Within HSE, O6PbSrTi2 (P4/mmm, tetragonal) (+2.4% biaxial (001) strain at constant perpendicular cell length) is found to have a computed lowest direct bandgap of 3.262 eV.
Within MACE-MPA-0 (machine-learned potential), SnSiO4 (R-3m) is found to have a VRH shear modulus G of 17.25 GPa, an aggregate Young's modulus Y (VRH) of 48.66 GPa, a single-crystal elastic constant C11 of 119.0 GPa, a single-crystal elastic constant C12 of 60.00 GPa, a single-crystal elastic constant C13 of 70.82 GPa and a single-crystal elastic constant C33 of 210.4 GPa.